| Formula | Symmetry | System | Method | Remark | Total spin moment ms of the cell [μ_B] | Largest on-site spin moment [μ_B] |
|---|---|---|---|---|---|---|
| HfSn4S7Se3 | P1 | As substituting for Se (AsSe) (site 1 of 3), 1-in-6 replacement | GGA-PBE | doubtful | 0.000 | 0.000 |
| ordered GaSe0.5S0.5 | - | neutral antisite Ga on the Se sublattice (GaSe) in a sheet, 32-site supercell | revTPSS | doubtful | 0.500 | 0.087 |
| Ga3AlB2P6 | Cm | neutral Ga vacancy (site 1 of 2), 36-atom cell | TASK | doubtful | 0.222 | 0.042 |
| orthorhombic LaScO3 | - | Ti substituting for Sc (TiSc), 25% Ti substitution | GGA-PBE | - | 1 | 0.587 |
| Ga3Al3AsP5 | P1 | Pb substituting for Al (site 1 of 3), 1 in 9 | GGA-PBE | - | 0.992 | 0.111 |
| SnSi5C6 | P3m1 | N substituting for C (NC) (site 6 of 6), 1-in-24 replacement | HSEsol | doubtful | 0.500 | 0.007 |
| ordered Ga0.4Al0.6As0.2Sb0.8 | Cm | neutral vacant Al site (VAl) (site 1 of 3), 30-site supercell | GGA-PBEsol | doubtful: the moment doesn't fit the electron count, so bands are partly filled on this k-mesh | 0.552 | 0.045 |
| Sn2Ge5Si | P3m1 | In substituting for Sn (next to 1 Ge and 3 Si), 25% In | GGA-PBEsol | doubtful: the smearing may have much effect on the result | 0.170 | 0.026 |
| ordered CoGe0.25Si0.75 | R3 | Zn substituting for Co (ZnCo) (next to 6 Co, 1 Ge and 6 Si), 1-in-16 replacement | mBJ | doubtful: the moment doesn't fit the electron count, so bands are partly filled on this k-mesh | 0.859 | 0.096 |
| Tl2O | - | neutral O vacancy in a sheet, 36-atom cell | GGA-PBEsol | doubtful: the moment doesn't fit the electron count, so bands are partly filled on this k-mesh | 1 | 0.026 |
| Li3CrO4 | Pmn21 | F substituting for O (site 2 of 3), 12.5% F | AM05 | - | 3 | 1.687 |
| MnS | R-3m | neutral vacant S site (VS), 28-site supercell | PW91 | - | 0.000 | 4.125 |
| Li3TaO4 | Pmn2_1 | neutral Ta self-interstitial (Ta_i), 32-site supercell | GGA-PBE | - | 1 | 0.630 |
| Zn2Mn3O8 | P63mc | neutral O vacancy (next to 3 Mn), 26-atom cell | PBEsol+U | - | 20 | 3.547 |
| CdZnSSe | Pmc21 | neutral Zn vacancy, 32-atom cell | DFT-LDA | doubtful: the moment doesn't fit the electron count, so bands are partly filled on this k-mesh | 0.530 | 0.090 |
| 2H-WS2 | - | F substituting for S (FS), (0001)-oriented, in-plane biaxial strain of +2.4%, 1 of 16 sites doped | r²SCAN+rVV10 | doubtful | 1 | 0.204 |